ordered Mg₀.₅Zn₀.₅O (P3m1, #156) by DFT-PBEsol => lowest zone-centre optic mode frequency (negative when imaginary) 130.8 cm⁻¹, relative permittivity ε_r (electronic contribution, averaged over directions) 3.806, direction-averaged n(0) 1.951
ZrPtS2Se2 (P2/m) by PBE+D3(BJ) => lowest zone-centre optic mode frequency (negative when imaginary) -124.2 cm⁻¹
TaMoCo4 (F-43m) by PET-OMat-S (machine-learned potential) => lowest zone-centre optic mode frequency (negative when imaginary) -32.11 cm⁻¹
C₂SiZr (P6₃mc, #186) by SevenNet-0 (machine-learned potential) => lowest zone-centre optic mode frequency (negative when imaginary) 68.06 cm⁻¹
lanthanum hexaboride (LaB₆) (Pm3̄m, #221) by DFT-r2SCAN => lowest zone-centre optic mode frequency (negative when imaginary) 192.7 cm⁻¹
GeSi3 (P2/m), +2.4% biaxial strain in the (001) plane, other dimensions held by DFT-PBEsol => lowest zone-centre optic mode frequency (negative when imaginary) 76.91 cm⁻¹
AgMg (P3m1, #156) by EAM (force field) => lowest zone-centre optic mode frequency (negative when imaginary) 15.99 cm⁻¹
ordered Mg₀.₅Zn₀.₅Se (P3m1, #156), uniaxial strain ε = +1% along [11̄00] by DFT-PBE => lowest zone-centre optic mode frequency (negative when imaginary) 52.47 cm⁻¹, relative permittivity ε_r (electronic contribution, averaged over directions) 5.877, direction-averaged n(0) 2.424
H₂HfMoO₆ (R3̄, #148) by PET-MAD-S 1.6 (machine-learned potential) => lowest zone-centre optic mode frequency (negative when imaginary) -1520 cm⁻¹
MgPbSSe (Pmm2, #25) by PET-OMAD-S (machine-learned potential) => lowest zone-centre optic mode frequency (negative when imaginary) 68.84 cm⁻¹
trimagnesium diphosphide (Mg₃P₂) (P3̄m1, #164) by DFT-PBEsol => lowest zone-centre optic mode frequency (negative when imaginary) 161.3 cm⁻¹, relative permittivity ε_r (electronic contribution, averaged over directions) 9.355, direction-averaged n(0) 3.059
Hf₃N₈Si₃ (Pm, #6) by MACE-MPA-0 (machine-learned potential) => lowest zone-centre optic mode frequency (negative when imaginary) 49.58 cm⁻¹
TlKPb2I6 (P4/mmm) by MACE-MPA-0 (machine-learned potential) => lowest zone-centre optic mode frequency (negative when imaginary) -42.31 cm⁻¹
ScGaN2 (P3m1), +1% biaxial strain in the (11-20) plane by DFT-PBE => lowest zone-centre optic mode frequency (negative when imaginary) 141.0 cm⁻¹, relative permittivity ε_r (electronic contribution, averaged over directions) 6.634, direction-averaged n(0) 2.576
Au₃Cd (Pm3̄m, #221), pressure: 12 GPa by vdW-DF-C09 => lowest zone-centre optic mode frequency (negative when imaginary) 101.2 cm⁻¹
L12 Ag₃Mg, (001) biaxial strain, ε_∥ = +1.5%, ε_⊥ = 0 by EAM (force field) => lowest zone-centre optic mode frequency (negative when imaginary) 93.11 cm⁻¹
In₂LaO₆Sb (R32, #155) by DFT-PBEsol => lowest zone-centre optic mode frequency (negative when imaginary) -163.0 cm⁻¹
Zn3S2Te (I-4m2) by DFT-PBE => lowest zone-centre optic mode frequency (negative when imaginary) 60.24 cm⁻¹
hexagonal close-packed palladium by DFT-r2SCAN => lowest zone-centre optic mode frequency (negative when imaginary) 62.16 cm⁻¹
indium trifluoride (InF₃) (Pm3̄m, #221), (110) biaxial strain, ε_∥ = -3%, ε_⊥ = 0 by DFT (LDA) (remark: doubtful) => lowest zone-centre optic mode frequency (negative when imaginary) 61.21 cm⁻¹
fluorite-type magnesium difluoride by rSCAN => lowest zone-centre optic mode frequency (negative when imaginary) 268.7 cm⁻¹
LiNa₂S₆Sb₃ (P2/m, #10) by PET-MAD-S 1.6 (machine-learned potential) => lowest zone-centre optic mode frequency (negative when imaginary) -237.9 cm⁻¹
AsBiGaIn (R3m, #160) by DFT (LDA) => lowest zone-centre optic mode frequency (negative when imaginary) 35.68 cm⁻¹
InGa2N3 (I-4m2), -2% biaxial strain in the (001) plane by DFT-PBEsol => lowest zone-centre optic mode frequency (negative when imaginary) 116.5 cm⁻¹
tetragonal zirconium oxide, uniaxial strain ε = -3% along [001] by rigid-ion Morse (force field) (remark: doubtful: this method may have relaxed the cell to another structure than the given one) => lowest zone-centre optic mode frequency (negative when imaginary) 454.9 cm⁻¹
ordered TiSi₀.₆₂₅Ge₀.₃₇₅ (C2/m, #12) by MACE-MPA-0 (machine-learned potential) (remark: doubtful) => lowest zone-centre optic mode frequency (negative when imaginary) -68.42 cm⁻¹
ordered Sn₀.₅GeSi₁.₅N₄ (Pm, #6), uniaxial strain ε = -1% along [001] by DFT-PBE => lowest zone-centre optic mode frequency (negative when imaginary) 88.22 cm⁻¹, relative permittivity ε_r (electronic contribution, averaged over directions) 4.980, direction-averaged n(0) 2.232
zinc(II) sulfide (ZnS) (P6₄22, #181) by PBE+D3(BJ) => lowest zone-centre optic mode frequency (negative when imaginary) 53.33 cm⁻¹
Ga₂InLuO₆ (P3̄m1, #164), -2% biaxial strain parallel to (0001) by PET-OMat-S (machine-learned potential) => lowest zone-centre optic mode frequency (negative when imaginary) 74.78 cm⁻¹
molybdenum(IV) telluride (MoTe₂), atomically thin sheet, uniaxial strain ε_xx = +2.4%, x ∥ shortest lattice vector by DFT-PBEsol => lowest zone-centre optic mode frequency (negative when imaginary) 117.3 cm⁻¹
AuBiCuSn (P3m1, #156), -1% biaxial strain parallel to (112̄0) by DFT-PBE => lowest zone-centre optic mode frequency (negative when imaginary) 66.81 cm⁻¹
cubic calcium difluoride, uniaxial strain ε = +0.75% along [110] by PET-OMAD-S (machine-learned potential) => lowest zone-centre optic mode frequency (negative when imaginary) 243.7 cm⁻¹